Calculated properties

the reaction N2O* → N2* + O* on Ir(111) precovered with 1.9 (MeCp) per nm² (1.61 nm² cell) was studied in rev-vdW-DF2, where its nitrogen-oxygen distance in the activated complex (bond being broken) equals 1.52 Å, its rigid-slab imaginary frequency at the first-order saddle point, given as a positive number equals 392 cm^-1, its q_Bader(ads) at the TS equals -0.87 e and its change in forward activation energy on including zero-point energy equals -0.03 eV.